Calculated properties

bare copper(111), (cyclopentadienyl)tris(dimethylamido)hafnium adsorbed on a full inhibitor layer of acetylacetone (enol) (bound by Hacac → C5H7O2* + ½ H2; 2.7 per nm²), less one molecule per cell,, 1.48 nm² cell / r2SCAN+rVV10 / minimum interatomic distance between C of the adsorbed molecule and Cu of the substrate surface: 2.72 Å / height of the precursor Hf atom above the topmost heavy atom of the undisturbed layer: 1.4 Å / total Bader charge of the adsorbed molecule: 0.03 e